Simulation summary

Q: What does optB86b-vdW on r²SCAN geometries give for gold replacing titanium (Au_Ti) in TiTaN2 in I41/amd (an ordered alloy) (remark: not checked against measurements)?
A: The defect formation energy of dissolved Au, chemical potentials fixed by bulk Au and bulk Ti is 7.45 eV.

Task: estimate the TASK on r²SCAN+rVV10 geometries result for a ferroelectric o-phase (Pca21) Hf0.5Zr0.5O2 (001) layer between two grounded Mo (110) contacts (8 cation planes thick, ordered alloy, bcc Mo strained to fit the film, abrupt single-domain model, polarization counted from cubic fluorite, with Ta in place of the metal of the electrode's first plane at its top interface, polarized away from the top interface) (remark: the same calculation in HSE06 missed its lab check).
Answer: electron barrier Φ_e at the interface with negative bound polarization charge 1.57 eV, n-type Schottky barrier with polarisation pointing towards the interface 1.80 eV, φ_Bp at the interface where P points from the electrode into the film 3.78 eV and hole barrier height for polarization directed toward the interface 3.55 eV

Task: estimate the PBE0-D3(BJ)/SMD//B3LYP-D4 result for water attack on cluster-modeled InP (In(OH)2(H2O)-PH2) with In-P bond rupture in aqueous solution (4 further explicit waters, in pure water, hydrolysis) (remark: this method missed its lab check; in ωB97M-V/SMD it lies below a neighboring minimum, so is no barrier from that side; includes the metal's uptake of water; the metal may hold too few waters).
Answer: free energy of the second transition state (In–P bond breaking) relative to the isolated reactants at 25 °C 36.4 kJ/mol

Task: estimate the HSE06 on r²SCAN+rVV10 geometries result for wurtzite GaN alloyed with Mg and Ta at 4.17% and 2.08% of the cation sites, respectively (stress-free, one quasi-random Ga45Mg2TaN48 cell) (remark: this method missed its lab check).
Answer: theoretical band-gap energy (counting any defect levels) 3.19 eV

Task: estimate the r²SCAN+rVV10 result for the ligand transfer O* + BBr3 → O-BBr2* + Br*, which hands Br to a top Al atom (originally bonded to 3 O) on bare amorphous Al2O3 (1.11 nm² cell) (remark: one patch of a glass that a learned potential made).
Answer: d_Br-Al (new bond, product) 2.28 Å and d_B-O (new bond, product) 1.35 Å

Q: What does HSE06 give for the fluorine-lanthanum pair (F_O–La_Hf) in polar orthorhombic hafnium oxide in Pca21 (charge -1, spin 1/2, on the O site with 3 Hf at a mean 2.10 Å, about C1 symmetry, nucleus: O with 3 Hf at 2.08 to 2.17 Å and 1 La at 2.77 Å, 2.17 Å from the atom with the most spin) (remark: this charge is never the stable one; the electron may be partly the host's own)?
A: The ¹⁷O isotropic hyperfine coupling constant is -12.7 MHz, the A_dip(¹⁷O) (A∥ = A_iso + 2A_dip) is -5.62 MHz, the e²qQ/h for ¹⁷O is 1.60 MHz, the η_EFG is 0.47, the Voronoi atomic spin population ρ is 0.071 electrons and the spin-up minus spin-down s occupation in the atom's PAW sphere is 0.001 electrons.

Task: estimate the harmonic transition-state theory on RPBE//rev-vdW-DF2 result for the reaction Rh(acac)(cod)* + O* → Rh(cyclo[CH2CH2CHCHCH2CHCHCH])(acac)* + OH* on Rh(111) precovered with 5.1 O per nm² (1.57 nm² cell, acac: acetylacetonate, cod: 1,5-cyclooctadiene) (remark: may be too fast, as any rise to the separated fragments isn't counted).
Answer: log₁₀(k_1/s⁻¹), forward step, per site with θ = 1 for each adsorbed reactant, T = 200 °C 1.6, log₁₀(k_1/s⁻¹), forward step, per site with θ = 1 for each adsorbed reactant, T = 300 °C 3.5 and log₁₀(k_1/s⁻¹), forward step, per site with θ = 1 for each adsorbed reactant, T = 400 °C 4.9

Task: estimate the r²SCAN + Landauer transport result for Ag at the Σ5 (310)[001] symmetric tilt grain boundary in bcc Mo (substituting for Mo, 1.27 solute atoms per nm²) (remark: this method missed its lab check on pure metals' clean boundaries; may not be converged).
Answer: solute-induced increase in specific grain boundary resistance 0.19 fΩ m², area-normalized resistance 0.858 fΩ m², electron reflection coefficient R (mean) 51.3 % and areal Landauer conductance 0.5978 ×10¹⁵ S/m²

Q: What does HSE06 ΔSCF on r²SCAN geometries give for the carbon-gallium pair (C_N–Ga_Al) in wurtzite aluminum nitride in P63mc (charge -1, atom: Al with 1 C at 1.89 Å and 3 N at 1.91 to 1.92 Å, 1.9 Å from the defect) (remark: such values missed their lab check, which had only other elements)?
A: The E_B(Al 2p) − E_B(Al 2p, perfect crystal) is -1.27 eV.

Task: estimate the HSE06 on r²SCAN geometries result for a Zn atom (bonded to 4 O; 3.41 Å from the defect) at an O vacancy (charge 0; the missing O was bonded to 1 Ga and 3 Zn; nearest metals Zn at 1.4 Å, Zn at 1.8 Å, Zn at 1.9 Å, Ga at 3.0 Å and Zn at 3.4 Å) in amorphous ternary oxide containing gallium and zinc in a mole ratio of 1 to 5 (remark: such values missed their lab check; a learned potential made the glass; includes a lasting rearrangement of the glass).
Answer: ⁶⁷Zn quadrupolar coupling constant C_Q 31.6 MHz

Task: estimate the HSE06 result for the hafnium-zirconium pair (Hf_Si–Zr_Si) in α-quartz silica (charge -1, spin 1/2, about C1 symmetry, nucleus: Hf with 4 O at 1.92 to 1.95 Å, part of the defect, 3.06 Å from the atom with the most spin) (remark: hardly checked against measurements for such a metal; a lower, rearranged state exists; the isotropic part lacks core polarization).
Answer: isotropic hyperfine coupling constant of ¹⁷⁷Hf 132 MHz and dipolar ¹⁷⁷Hf hyperfine coupling constant T (A∥ = a_iso + 2T) 14.3 MHz

Q: What does r²SCAN on r²SCAN+rVV10 geometries give for a C atom (in C2H5Zn; bonded to 2 H, C and Zn) of the adsorbed product of the step N-H* + ZnEt2 → N-ZnEt* + C2H6 on NH-terminated TiN(111) (1 ML of NH on the sites of the next N layer) (coverage 1.08 per nm²) (remark: an idealized termination; the product may have lower forms)?
A: The ground-state Bader charge of C is -0.30 e.